We ran LAK on r²SCAN geometries on an H atom (neighbours Zn at 1.56 Å (which has 3 O); nearest O at 2.56 and 2.58 Å) at an O vacancy holding one H (charge -1; as H on metal; the missing O was bonded to 1 Ga and 2 Zn; nearest metals Zn at 1.5 Å, Ga at 1.6 Å, Zn at 1.9 Å, Ga at 3.2 Å and Zn at 3.2 Å) in amorphous Ga-Zn oxide (Ga:Zn = 1:2) (remark: such values missed their lab check, which had only other elements; a learned potential made the glass; metals trap two of the electrons, and in HSE06 such forms are almost never as stable as charge +1) and found that its electric quadrupole coupling constant C_Q of the ²H nucleus is 0.070 MHz and its EFG asymmetry parameter η is 0.10.

We ran r2SCAN meta-GGA on a free-standing 2.95 nm thick (001) film of NbAs [I41md] (20 atomic layers, unlike faces with the top one Nb-terminated, 300 K, current along the more conductive in-plane <100> axis, by projection on atomic spheres) (remark: magnetic here, unlike the bulk, perhaps spuriously) and found that its proportion of the total ballistic conductance G_bal in atomic plane 1 from the top (a plane of niobium) is 20.4 %, its proportion of the total ballistic conductance G_bal in atomic plane 2 from the top (a plane of arsenic) is 1.5 %, its proportion of the total ballistic conductance G_bal in atomic plane 3 from the top (a plane of niobium) is 10.4 %, its proportion of the total ballistic conductance G_bal in atomic plane 4 from the top (a plane of arsenic) is 1.0 %, its proportion of the total ballistic conductance G_bal in atomic plane 5 from the top (a plane of niobium) is 7.6 % and its proportion of the total ballistic conductance G_bal in atomic plane 6 from the top (a plane of arsenic) is 1.0 %.

When Ge–H bond scission by HF2⁻(aq) in the SiGe model cluster Ge(GeH3)(SiH3)2–H (3 further explicit waters, etchant at 1 mol/L, direct path with no adduct) is calculated with LC-ωPBE-D3(BJ)/SMD//B3LYP-D4 (remark: this method missed its lab check; ωB97M-V's barriers for Ge and SiGe are far above those from measured etch rates), the maximum Gibbs energy rise from the reactants or any minimum to a later transition state at 25 °C is 145.7 kJ/mol and the log10 of the Eyring rate constant per bond (s⁻¹) at 25 °C and 1 M etchant is -12.7.

We ran RPBE//rev-vdW-DF2 on Rh(EtCp)(CO)2 adsorbed on Rh(111) precovered with 7.6 O per nm² (1.57 nm² cell) (remark: the same calculation in rev-vdW-DF2 missed its lab check on clean surfaces; the layer rearranges into a higher form than its reference, and a lower one may exist; the layer has a lower arrangement that the search missed; the search may have missed a lower arrangement of the layer) and found that its surface binding energy of the adsorbate, E_b (negative if bound) is -0.31 eV.

We ran LAK on r²SCAN geometries on a Zn atom (bonded to 4 O; 3.88 Å from the defect) at interstitial H (charge -1; as H on metal; nearest metals In at 1.8 Å, Zn at 1.9 Å, Zn at 2.1 Å, In at 2.9 Å and In at 2.9 Å) in amorphous oxide of In and Zn in the atomic ratio 1:2 (remark: such values missed their lab check; a learned potential made the glass; usually not the lowest form at this charge) and found that its ⁶⁷Zn quadrupole coupling C_Q (eQV_zz/h) is 22.4 MHz.

We ran HISS on O_Sb in GaSb-I (net spin 1 μB at charge 0 and 0 μB at charge -1, in a metastable form at charge -1) (remark: one charge is never the lowest (negative U); such values missed their lab check) and found that its relaxation energy in charge state 0, from the equilibrium geometry of charge state -1 is 0.39 eV, its S (q = 0, from the q = -1 geometry) is 34, its accepting-mode phonon energy ħΩ for charge state 0, along the 0/-1 configuration coordinate is 11 meV, its relaxation energy in charge state -1, from the equilibrium geometry of charge state 0 is 0.27 eV, its S (q = -1, from the q = 0 geometry) is 23 and its accepting-mode phonon energy ħΩ for charge state -1, along the 0/-1 configuration coordinate is 12 meV.

When a C atom (bonded to 2 F and 2 C; one of 4 alike) of intact adsorbed octafluorocyclobutane on clean anatase TiO2(101) surface (coverage 0.86 per nm²) is calculated with HSE06 ΔSCF on r²SCAN+rVV10 geometries (remark: not checked against measurements), the core-level C 1s binding-energy shift (relative to C bonded to 2 F and 2 C in gaseous C4F8) is -0.67 eV.

We ran binary-encounter-Bethe (BEB) theory on G0W0 levels//ωB97X-D3(BJ) on gaseous Sn(OH)(dmamp) (name: (1-dimethylamino-2-methyl-2-propoxo)(hydroxo)tin) (remark: not checked against measurements) and found that its electron kinetic energy at the ionisation cross-section peak (E_peak) is 74 eV.